Calculated properties

[DFT-r2SCAN] amorphous InGaZnO4 of low density (4.75 g/cm³), O atom (bonded to 1 In, 1 Ga and 1 Zn; 3.22 Å from the defect) at an O vacancy holding one H (charge -1; as H on metal; the missing O was bonded to 1 In and 2 Ga; nearest metals Ga at 1.6 Å, Ga at 1.8 Å, In at 2.3 Å, Zn at 3.2 Å and Zn at 3.2 Å) (remark: such values missed their lab check; a learned potential made the glass; metals trap two of the electrons, and in HSE06 such forms are almost never as stable as charge +1): ¹⁷O quadrupole coupling constant (C_Q) = 4.94 MHz, electric-field-gradient (EFG) asymmetry η = 0.26